Calculated properties

| formula | case | method | remark | C_Q (e²qQ/h) of ²H [MHz] | electric-field-gradient (EFG) asymmetry η |
|---|---|---|---|---|---|
| amorphous InGaZnO4 (cooled at 3 K/ps) | H atom (neighbours Zn at 1.87 Å (which has 3 O), In at 1.94 Å (5 O); nearest O at 2.64 and 2.66 Å) at an O vacancy holding one H (charge +1; as H on metal; the missing O was bonded to 2 In and 2 Zn; nearest metals Zn at 1.9 Å, In at 2.0 Å, Zn at 2.3 Å, In at 2.4 Å and Ga at 3.4 Å) | r2SCAN | such values missed their lab check, which had only other elements; a learned potential made the glass | 0.047 | 0.17 |
| a-GaZnO (Ga:Zn = 2:1) | H atom (neighbours Ga at 1.54 Å (which has 4 O); nearest O at 2.58 and 2.59 Å) at an O vacancy with one H 2.6 Å away (charge -1; as H on metal; the missing O was bonded to 3 Ga; the metals nearest to the vacant site are Ga at 1.4 Å, Ga at 1.6 Å, Ga at 2.2 Å, Ga at 3.4 Å and Zn at 3.4 Å) | HSE06 on r2SCAN geometries | such values missed their lab check, which had only other elements; a learned potential made the glass; metals trap two of the electrons | 0.078 | 0.01 |